Sc2GeSb2Se7 (P-3m1) (+0.75% biaxial strain in the (0001) plane) was studied in HSE06, where its calculated energy gap equals 0.73 eV.

Within PBEsol, Co₃Pt₂Si₁₀ (I4/mmm) (ε_biax = -1.5% in the (100) plane) is found to have a V/N of 13.5 Å3/atom.

ordered Ge₀.₈₇₅Si₀.₁₂₅ (Pmn2₁) was studied in LDA, where its V/N equals 21.5 Å3/atom.

CuNi2O3 (I4/mmm) was studied in PBE, where its V/N equals 9.4 Å3/atom.